Computed values

optB88-vdW//r2SCAN+rVV10 run on clean TiN(100) surface, reaction BuCCH → C6H10* (in which its C bonds to the surface's N; BuCCH = 1-hexyne), surface cell area 1.16 nm² (remark: not checked against measurements) finished: reaction energy with the products still adsorbed, referenced to the separated reactants = -0.87 eV
HSE run on Pca21-phase ZrO2 with calcium on 3.12% of its cation sites, 1.56% of its O sites vacant to compensate and a further 3.12% vacant without compensation, relaxed lattice parameters and positions (zero stress), one Zr31CaO61 SQS, no configurational averaging (remark: not checked against measurements) finished: calculated bandgap (counting any defect levels) = 2.15 eV
r2SCAN on HSE06 geometries run on h-BN (P63/mmc), vacancy of B next to a vacancy of N, at the measured lattice, charge -1, spin 1/2, about C2v symmetry, nucleus: B with 3 N at 1.44 to 1.47 Å, 3.81 Å from the atom with the most spin, mean of 2 alike (remark: in a test radical the isotropic part was over 25% off the all-electron value) finished: isotropic ¹¹B hyperfine coupling constant = 6.60 MHz, ¹¹B anisotropic hyperfine constant b (A∥ = a + 2b) = 0.79 MHz
transition-state theory on PBEsol with r2SCAN+rVV10's prefactor run on Ir adatom on Mo(211) (remark: the same calculation in r2SCAN+rVV10 missed its lab check on barriers) finished: site-to-site jump frequency per path along the second-easiest direction at 25 °C = 1.1e-18 s⁻¹, site-to-site jump frequency per path along the second-easiest direction at 100 °C = 1.2e-12 s⁻¹, site-to-site jump frequency per path along the second-easiest direction at 250 °C = 8.9e-06 s⁻¹, site-to-site jump frequency per path along the second-easiest direction at 400 °C = 0.058 s⁻¹